First-principles data

Ca4CdAs in P4/mmm was studied in GGA-PBEsol, where its computed E_gap equals 0.00 eV. Rb4HClBr2 in P2/m was studied in LDA, where its computed E_gap equals 3.14 eV.